Calculated properties

r²SCAN run on zinc blende gallium phosphide (F-43m), interstitial P, charge +1, Cs symmetry, atom: the defect's P, with 2 P and 1 Ga as neighbours (remark: further local modes may be missing) finished: ωE (stiffest axis, all other atoms clamped) = 371 1/cm, Einstein wavenumber along the intermediate principal axis (all other atoms fixed) = 368 1/cm, Einstein wavenumber along the softest principal axis (all other atoms fixed) = 276 1/cm
transition-state theory on r2SCAN+rVV10 run on clean (0001) surface of ruthenium, bis(ethylcyclopentadienyl)ruthenium adsorbed on a full inhibitor layer of butylphosphonic acid (bound by BuPO3H2 → PC4H10O3* + ½ H2; 5.7 per nm²), less one molecule per cell,, 1.57 nm² supercell, gas pressure 10 Pa (remark: not checked against measurements; the reference layer relaxed to a lower form; with estimated vibrations) finished: log10 θeq of the intact molecule at 250 °C, neglecting reactions = -8.4
LAK on r2SCAN geometries run on InGaZnO4 (amorphous, low density, 4.75 g/cm³), O atom (bonded to 1 In and 2 Ga; 3.33 Å from the defect) at interstitial H (charge +1; as a hydroxyl; nearest metals Ga at 2.3 Å, Ga at 2.6 Å, In at 2.7 Å, Ga at 2.9 Å and Ga at 3.1 Å) (remark: such values missed their lab check; a learned potential made the glass; includes a lasting rearrangement of the glass) finished: C_Q (e²qQ/h) of ¹⁷O = 5.33 MHz
PBEsol ΔSCF on r2SCAN+rVV10 geometries run on pristine molybdenum (110) substrate, surface Mo atom (bonded to 10 Mo, and to I of the adsorbate; 0.1 Å above the adsorbate-free surface's top heavy atom; one of 3 alike) beside intact adsorbed EtI, surface coverage 0.89 nm⁻² (remark: its lab check passed, but had no case like this; at best metastable, as a reacted form is lower) finished: Mo 3d5/2 XPS peak position on a Fermi-referenced binding-energy scale calibrated with one measured line = 227.71 eV, EB(Mo 3d5/2) − EB(substrate Mo 3d5/2) = -0.18 eV
r2SCAN-D4/SMD//B3LYP-D4 with 12 explicit outer waters run on acid dissociation [Ru(C3H4N2)(H2O)5]²⁺ ⇌ [Ru(C3H4N2)(OH)(H2O)4]⁺ + H⁺ in water, ligand, in any protonation state: pyrazole (remark: the same calculation in ωB97M-V/SMD missed its lab check; the method's mean absolute error on like measurements is 2.6 log units) finished: ionisation constant pKa at 25 °C = 5.1
PW6B95-D3(BJ)//ωB97X-D3(BJ) run on the gas-phase oxygen transfer Co(CO)3 + N2O → CoO(CO)3 + N2 (remark: the same calculation in ωB97M-V missed its lab check on activation energies; spin-contaminated) finished: transition-state enthalpy at 298 K (relative to the separated reactants, doublet path, step 1 of 2) = 81.5 kJ/mol
PBEsol at r2SCAN's lattice run on c-silicon, complex of an O interstitial defect and S at a substitutional site, defect charge +2, Cs point symmetry finished: average distance between the defect O and its 2 neighbouring Si atoms in a supercell of 64 lattice sites sampled at a single k-point = 1.632 Å
r2SCAN+rVV10 run on bare (10-10) surface of GaN, etch step (*N)2(*NCl)GaCl → the surface without it + GaCl(g) (GaCl leaving; once the site has reacted with 1 Cl2), simulation cell of 0.99 nm² (remark: not checked against measurements) finished: reaction energy for infinitely separated products = 6.48 eV
HSE06 on r2SCAN geometries run on amorphous In-Ga-Zn oxide (In:Ga:Zn = 2:1:1), O atom (bonded to 2 In and 2 Zn; 2.93 Å from the defect) at interstitial H (charge -1; as H on metal; nearest metals In at 1.8 Å, Ga at 2.6 Å, Zn at 2.7 Å, Zn at 2.7 Å and In at 2.7 Å) (remark: such values missed their lab check; a learned potential made the glass; usually not the lowest form at this charge; includes a lasting rearrangement of the glass) finished: C_Q (e²qQ/h) of ¹⁷O = 1.13 MHz
r2SCAN with spin–orbit coupling + Boltzmann transport with a constant mean free path run on klockmannite copper(II) selenide (P6_3/mmc), r2SCAN-relaxed structure (remark: not checked against measurements) finished: transverse ordinary magnetoresistance Δρ/ρ0 (three-axis mean, B × mean free path = 100 T·nm) = 2.3 %, transverse ordinary magnetoresistance Δρ/ρ0 (three-axis mean, B × mean free path = 1000 T·nm) = 74 %, longitudinal orbital magnetoresistance Δρ/ρ at Bℓ = 100 T nm, averaged over three axes = 0.36 %, longitudinal orbital magnetoresistance Δρ/ρ at Bℓ = 1000 T nm, averaged over three axes = 4.2 %
HSE06 on r2SCAN geometries run on Ge (Fd-3m) with Pb on 1.56% of the Ge sites (6.8×10²⁰ cm⁻³), periodic array of neutral dopants, at the undoped r2SCAN lattice, no spin-orbit coupling, conduction band edge taken at L (remark: not checked against measurements; the band edge that is followed isn't the host's outermost in this method) finished: calculated EC − EV of the undoped host = 0.734 eV
HSE06 on r2SCAN geometries run on amorphous In-Zn mixed oxide with a molar In-to-Zn ratio of 1:3, O atom (bonded to 2 In and 2 Zn; 3.51 Å from the defect) at interstitial H (charge -1; as a hydroxyl; nearest metals Zn at 2.3 Å, Zn at 2.4 Å, Zn at 2.5 Å, Zn at 2.7 Å and Zn at 2.9 Å) (remark: such values missed their lab check; a learned potential made the glass; it may ionize in a larger cell; metals trap two of the electrons, and in HSE06 such forms are almost never as stable as charge +1; includes a lasting rearrangement of the glass) finished: C_Q (e²qQ/h) of ¹⁷O = 1.79 MHz